Calculations on La3NS3 in Pnma with r²SCAN yield a heat of formation of -2.35 eV atom⁻¹.
With r²SCAN, we obtain for rhombohedral KErTe2 in R-3m a heat of formation of -1.64 eV atom⁻¹.
Calculations on CaF2 in Pnma with rev-vdW-DF2 yield a heat of formation of -4.06 eV atom⁻¹. When CaF2 (fluorite, Fm-3m) is measured, the formation enthalpy is -1219.6 kJ/mol (298 K).
Calculations on tetragonal Ti2VGe2 in P4/mbm with r²SCAN yield a heat of formation of -0.61 eV atom⁻¹.
Calculations on cubic Y3Pd6Zn2 in Im-3m with r²SCAN yield a heat of formation of -0.80 eV atom⁻¹.
With r²SCAN+U, we obtain for tetragonal BaLa4Cu4FeO13 in P4/m a heat of formation of -2.43 eV atom⁻¹.
With r²SCANh, we obtain for triclinic Hf7TiO16 in P-1 a heat of formation of -3.76 eV atom⁻¹.
With r²SCAN, we obtain for hexagonal ScCo3B2 in P6/mmm a heat of formation of -0.46 eV atom⁻¹.
Calculations on 2H-YCuO2 with r²SCANh yield a heat of formation of -2.63 eV atom⁻¹.
Calculations on perovskite gadolinium manganite with r²SCAN+U yield a heat of formation of -2.98 eV atom⁻¹.
With r²SCAN, we obtain for tetragonal SrHgCl4 in I41/a a heat of formation of -1.80 eV atom⁻¹.
With r²SCAN, we obtain for orthorhombic Cr3B4 in Immm a heat of formation of -0.38 eV atom⁻¹. In the lab, it shows a formation enthalpy of -281.2 kJ/mol, or -0.4163 eV/atom (orthorhombic, 298 K).